Calculated properties

| formula | symmetry | case | theory | result |
|---|---|---|---|---|
| zinc-blende GaAs | F-43m | +2.4% uniaxial strain along [110], other dimensions held | PET-OMat-S (machine-learned potential) | energy relative to the unstrained cell 4.749 meV/atom; uniaxial stress, positive in tension 2.607 GPa |
| delafossite CuAlO2 | R-3m | +1.5% uniaxial strain along [11-20], other dimensions held | PET-OMAD-S (machine-learned potential) | energy relative to the unstrained cell 1.949 meV/atom; uniaxial stress, positive in tension 4.129 GPa |
| GaAl2NP2 | P3m1 | -2.25% biaxial strain in the (0001) plane, other dimensions held | r2SCAN | energy relative to the unstrained cell 14.29 meV/atom; mean in-plane stress, positive in tension -6.221 GPa |
| 1T-SnS2 | - | -1.6% biaxial strain in the (0001) plane | MACE-MPA-0+D3(BJ) (machine-learned potential) | energy relative to the unstrained cell 6.649 meV/atom; mean in-plane stress, positive in tension -3.084 GPa |
| LiF | Fm-3m | +1.5% uniaxial strain along [001] | PBEsol | energy relative to the unstrained cell 0.527 meV/atom |
| D022 Al3Ti | I4/mmm | +0.75% biaxial strain in the (001) plane | SevenNet-l3i5 (machine-learned potential) | energy relative to the unstrained cell 1.129 meV/atom; mean in-plane stress, positive in tension 1.507 GPa |
| wurtzite ZnO | P6_3mc | -1.5% biaxial strain in the (0001) plane | PET-MAD-S 1.6 (machine-learned potential) | energy relative to the unstrained cell 3.766 meV/atom; mean in-plane stress, positive in tension -3.436 GPa |
| HgBaO2 | R-3m | -1.5% biaxial strain in the (0001) plane, other dimensions held | SCAN | energy relative to the unstrained cell 3.596 meV/atom; mean in-plane stress, positive in tension -1.513 GPa |
| antifluorite SnMg2 | - | -1% biaxial strain in the (001) plane | PET-OMat-S (machine-learned potential) | energy relative to the unstrained cell 1.029 meV/atom; mean in-plane stress, positive in tension -0.639 GPa |
| InBN2 | P-4m2 | -1% biaxial strain in the (001) plane | r2SCAN | energy relative to the unstrained cell 2.470 meV/atom; mean in-plane stress, positive in tension -3.831 GPa |
| β-BeO | - | +2.25% shear strain between [100] and [001] | SevenNet-l3i5 (machine-learned potential) | energy relative to the unstrained cell 1.462 meV/atom; shear stress 2.851 GPa |
| layered LiCoO2 | R-3m | -1.2% biaxial strain in the (0001) plane | PET-OMat-S (machine-learned potential) | energy relative to the unstrained cell 2.800 meV/atom; mean in-plane stress, positive in tension -4.664 GPa |
| cubic ZnS | - | -1.6% uniaxial strain along [111] | PW91 | energy relative to the unstrained cell 2.048 meV/atom; uniaxial stress, positive in tension -1.837 GPa |
| δ-SnAu | P6_3/mmc | +3% biaxial strain in the (11-20) plane, other dimensions held | PET-OMAD-S (machine-learned potential) | energy relative to the unstrained cell 21.75 meV/atom; mean in-plane stress, positive in tension 4.826 GPa |
| zinc-blende InP | F-43m | +1.5% biaxial strain in the (111) plane | WC | energy relative to the unstrained cell 4.832 meV/atom; mean in-plane stress, positive in tension 1.955 GPa |
| CuAu-ordered Ga0.5Al0.5As | P-4m2 | +0.8% uniaxial strain along [001] | CHGNet 0.3.0 (machine-learned potential) | energy relative to the unstrained cell 0.104 meV/atom; uniaxial stress, positive in tension 0.083 GPa |
| Hf2Ge | I4/mcm | +1.2% biaxial strain in the (001) plane | PET-OMAD-S (machine-learned potential) | energy relative to the unstrained cell 3.580 meV/atom; mean in-plane stress, positive in tension 2.542 GPa |
| Pt | Fm-3m | +4.5% uniaxial strain along [110] | MACE-MPA-0 (machine-learned potential) | energy relative to the unstrained cell 8.346 meV/atom; uniaxial stress, positive in tension 2.930 GPa |
| Li3As | P6_3/mmc | +2% uniaxial strain along [0001] | RPBE | energy relative to the unstrained cell 1.720 meV/atom; uniaxial stress, positive in tension 1.480 GPa |
| rock-salt YAs | Fm-3m | -4.5% biaxial strain in the (001) plane | PBEsol | energy relative to the unstrained cell 76.85 meV/atom; mean in-plane stress, positive in tension -12.97 GPa |
| 3R-CaSi2 | - | -1.2% uniaxial strain along [11-20] | PET-OMat-S (machine-learned potential) | energy relative to the unstrained cell 1.112 meV/atom; uniaxial stress, positive in tension -1.371 GPa |
| GaBPSb | P3m1 | -1.5% uniaxial strain along [0001] | AM05 | energy relative to the unstrained cell 3.046 meV/atom; uniaxial stress, positive in tension -3.483 GPa |
| zinc-blende GaSb | - | -3.6% biaxial strain in the (001) plane | PET-MAD-S 1.6 (machine-learned potential) | energy relative to the unstrained cell 19.19 meV/atom; mean in-plane stress, positive in tension -3.173 GPa |
| Al2GaP2As | P3m1 | +2% biaxial strain in the (0001) plane | GFN1-xTB (tight binding) | energy relative to the unstrained cell 7.123 meV/atom; mean in-plane stress, positive in tension 2.596 GPa |